Calculated properties

According to harmonic transition-state theory on r2SCAN+rVV10//rev-vdW-DF2, the surface reaction CHCHCHCHC(ads) + O(ads) → CCHCHCHC(ads) + OH(ads) on Rh(111) (remark: the same calculation in rev-vdW-DF2 missed its lab check on barriers; the slab's lower magnetic state isn't used) has a common logarithm of the rate constant of the forward reaction in s⁻¹ per site, at 200 °C and unit coverages of -0.2, a common logarithm of the rate constant of the forward reaction in s⁻¹ per site, at 300 °C and unit coverages of 2.3, a common logarithm of the rate constant of the forward reaction in s⁻¹ per site, at 400 °C and unit coverages of 4.0 and a log10 of the reverse rate constant in s⁻¹ at 300 °C, per site at unit coverages of 1.0. According to harmonic transition-state theory on r2SCAN+rVV10//rev-vdW-DF2, the reaction CH3CHC(O)CCHC* → CH2CHC(O)CCHC* + H* on Mo(110) (remark: the same calculation in rev-vdW-DF2 missed its lab check on barriers) has a log₁₀ of the forward rate constant k_f (s⁻¹) at 200 °C of 10.9, a log₁₀ of the forward rate constant k_f (s⁻¹) at 300 °C of 11.3, a log₁₀ of the forward rate constant k_f (s⁻¹) at 400 °C of 11.5 and a log10 of the reverse rate constant in s⁻¹ at 300 °C, per site at unit coverages of 4.3. At the harmonic transition-state theory on RPBE//rev-vdW-DF2 level, the conversion of surface-bound IrF6 and AlH3 into surface-bound IrF5 and AlH3F on Ir(111) (remark: a bond is so stretched that an adsorbate may be little more than its pieces; the barrier may be far too high, as the path may not begin at the reactant's lowest pose) shows a common logarithm of the rate constant of the forward reaction in s⁻¹ per site, at 200 °C and unit coverages of 2.9, a common logarithm of the rate constant of the forward reaction in s⁻¹ per site, at 300 °C and unit coverages of 4.5, a common logarithm of the rate constant of the forward reaction in s⁻¹ per site, at 400 °C and unit coverages of 5.7 and a log10 of the reverse rate constant in s⁻¹ at 300 °C, per site at unit coverages of -19.4. At the harmonic transition-state theory on rev-vdW-DF2 level, splitting of chemisorbed CH2CN into adsorbed CHCN and a hydrogen adatom on Al-terminated RuAl(100) (remark: this method missed its lab check on barriers) shows a log₁₀ of the forward rate constant k_f (s⁻¹) at 200 °C of -0.4, a log₁₀ of the forward rate constant k_f (s⁻¹) at 300 °C of 2.2, a log₁₀ of the forward rate constant k_f (s⁻¹) at 400 °C of 4.0 and a log10 of the reverse rate constant in s⁻¹ at 300 °C, per site at unit coverages of 4.2.